DFT results

CuZn11Mo12O48 (space group P1) was studied in DFT-HSE06, where its largest unsigned sphere-projected magnetic moment among copper sites equals 0.77 μ_B.
trigonal BaSrPbCl6 (space group P-31c) was studied in r2SCAN+rVV10, where its nearest-neighbour Pb–Cl distance equals 2.88 angstrom, its nearest-neighbour Sr–Cl distance equals 2.88 angstrom and its nearest-neighbour Ba–Cl distance equals 3.07 angstrom.
orthorhombic Sc7Ir2Se2 (space group Imm2) was studied in DFT-r2SCAN, where its cell volume per atom equals 20 Å³ per atom.
CaTi2O2(PO4)2 (space group Fdd2) was studied in DFT-r2SCAN, where its hole eff. mass (b direction) equals 1.1 m₀, its hole effective mass along the a axis equals 1.5 m₀ and its c-axis hole effective mass equals 4.2 m₀.
orthorhombic Ba2Pd2Al (space group Fdd2) was studied in DFT-r2SCAN, where its C44 equals 17.3 GPa, its C55 equals 9.7 GPa and its C66 equals 22.2 GPa.
Within r2SCAN+U, MnTi3Sb2(PO4)6 (space group P1) is found to have a cell volume per atom of 14 Å³ per atom.
monoclinic Pd8SnP2 (space group C2/m) was studied in DFT-r2SCAN, where its nearest-neighbour Pd–P distance equals 2.33 angstrom and its nearest-neighbour Pd–Sn distance equals 2.68 angstrom.
Within DFT-r2SCAN, monoclinic La4Mg3Ni2 (space group P2/m) is found to have an unscreened plasma frequency of 2.72 eV, a √⟨v_F²⟩ of 2.84 ×10⁵ m/s, a resistivity–mean free path product (ρλ) of 21.1 ×10⁻¹⁶ Ω m², a lowest Drude plasma frequency of 2.54 eV, a maximum plasma energy ħω_p of 2.90 eV and a product of bulk resistivity and mean free path (ρ0λ) along the optimal axis of 18.9 ×10⁻¹⁶ Ω m².
Within DFT-r2SCAN, LaCu2F8 (space group C2) is found to have a F 2p orbital occupancy per atom of 5.6 and a centre of gravity of the occupied F 2p states with respect to the Fermi energy of -3.77 eV.
orthorhombic Ac3CoO6 (space group Cmc21) was studied in r2SCAN+U, where its Co 3d orbital occupancy per atom equals 6.8, its Co 3d-band center vs. VBM (occupied states) equals -4.27 eV, its Ac 6d orbital occupancy per atom equals 1.1, its Ac 6d-band center vs. VBM (occupied states) equals -2.27 eV, its Ac 5f orbital occupancy per atom equals 0.4 and its Ac 5f-band center vs. VBM (occupied states) equals -1.71 eV.
rhombohedral Ho7PtI12 (space group R-3) was studied in r2SCAN+rVV10, where its in-plane electron effective mass m*ab equals 1.0 m₀ and its electron m* (∥ c) equals 0.82 m₀.
Within DFT-r2SCAN, tetragonal Y2Ru3IrGe4 (space group P-4m2) is found to have an interband part of Im ε(ω) at a photon energy of 0.5 eV of 28, an interband part of Im ε(ω) at a photon energy of 0.75 eV of 29, an interband part of Im ε(ω) at a photon energy of 1 eV of 18, an interband part of Im ε(ω) at a photon energy of 1.25 eV of 12, an interband part of Im ε(ω) at a photon energy of 1.5 eV of 11 and an interband part of Im ε(ω) at a photon energy of 2 eV of 14.